{"compound": "Al5As2Sb3", "space_group": "R3m", "method": "DFT-r2SCAN", "electron effective mass m* [m_e]": 0.13}
{"compound": "PbSbNO2", "space_group": "Ima2", "method": "DFT-r2SCAN", "electron effective mass m* [m_e]": 1.07}
{"compound": "Fr2Ag3I2Br3", "space_group": "C2/m", "method": "DFT-HSE06", "electron effective mass m* [m_e]": 0.29}
{"compound": "HgInGaTe4", "space_group": "I-4", "method": "DFT-HSE06", "electron effective mass m* [m_e]": 0.12}
{"compound": "PbAg2Se2", "space_group": "P-3m1", "method": "vdW-DF2", "electron effective mass m* [m_e]": 0.14}
{"compound": "MgScIrSi", "space_group": "F-43m", "method": "DFT-PBEsol", "electron effective mass m* [m_e]": 0.33}
{"compound": "CsNaLi2Se2", "space_group": "P4mm", "method": "mBEEF", "electron effective mass m* [m_e]": 0.37}
{"compound": "RhSc3S6", "space_group": "R-3", "method": "WC", "electron effective mass m* [m_e]": 0.97}
{"compound": "SnPb2ZnSeTe3", "space_group": "Pm", "method": "TASK", "electron effective mass m* [m_e]": 0.25}
{"compound": "Y2AgAuS4", "space_group": "Pm", "method": "DFT-PBEsol", "remark": "doubtful", "electron effective mass m* [m_e]": 0.31}
{"compound": "BaSrPF", "space_group": "P4/nmm", "method": "r2SCAN+D4", "electron effective mass m* [m_e]": 0.71}
{"compound": "InB3AsPSb2", "space_group": "P1", "method": "DFT-r2SCAN", "remark": "doubtful: the gap is so narrow that the bands may be inverted", "electron effective mass m* [m_e]": 0.22}
{"compound": "Bi3AsS6", "space_group": "R3m", "method": "rVV10", "electron effective mass m* [m_e]": 0.31}
{"compound": "CaCdO2", "space_group": "Pnma", "method": "DFT (LDA)", "electron effective mass m* [m_e]": 0.28}
{"compound": "HgZn3Te4", "space_group": "P3m1", "method": "DFT-PBEsol", "electron effective mass m* [m_e]": 0.05}
{"compound": "InGaSb2O8", "space_group": "P-1", "method": "HSE12s", "electron effective mass m* [m_e]": 0.28}
{"compound": "CsK2Co3Se6", "space_group": "C2/m", "method": "HLE17", "remark": "doubtful", "electron effective mass m* [m_e]": 0.48}
{"compound": "Sr4GeSe5", "space_group": "I4", "method": "vdW-DF2", "electron effective mass m* [m_e]": 0.49}
{"compound": "CsCuCdS2", "space_group": "Cmme", "method": "DFT (LDA)", "electron effective mass m* [m_e]": 0.32}
{"compound": "As4Se3SCl4", "space_group": "Cm", "method": "rSCAN", "electron effective mass m* [m_e]": 0.51}
{"compound": "Ga2Al5P7", "space_group": "R3m", "method": "DFT-PBEsol", "electron effective mass m* [m_e]": 0.34}
{"compound": "Li2Al2SeTe3", "space_group": "C2", "method": "DFT-PBEsol", "electron effective mass m* [m_e]": 0.36}
{"compound": "Pb3MgS4", "space_group": "R-3m", "method": "DFT (LDA)", "remark": "doubtful: the gap is so narrow that the bands may be inverted", "electron effective mass m* [m_e]": 0.25}
{"compound": "KNaCa2Cl2Br4", "space_group": "Amm2", "method": "r2SCAN+D3(BJ)", "electron effective mass m* [m_e]": 0.77}